Computed values

Crystal; Space group; Functional; Calculated energy band gap [eV]; experimental value
Fe3Co2Ni; P4/mmm, no. 123; revPBE; 0.0; -
InSe; P6_3/mmc, no. 194; MS2; 0.0; InSe (phase not stated): band gap 1.3 eV (300 K)